Simulation summary

compound & symmetry & theory & frequency of the lowest Γ-point optical mode (negative values denote imaginary frequencies) [cm⁻¹] \\
\hline
ordered Si$_{0.5}$Sn$_{0.5}$ & P6$_3$mc & GFN1-xTB (tight binding) & 25.25 \\
GeC & P3m1 & GFN1-xTB (tight binding) & 87.41 \\